Simulation summary

Crystal; Case; Method; Remark; Standard deviation over samples of the formation energy at the most stable site, charge +2 [eV]; Standard deviation over samples of the formation energy at the most stable site, charge 0 [eV]
an O vacancy in amorphous In-Ga-Zn oxide (In:Ga:Zn = 2:1:2); Fermi level at the conduction band minimum, against ½O2; HSE06 (relaxed in HSE06); "a learned potential made the glass; not checked against measurements"; 0.12; 0.17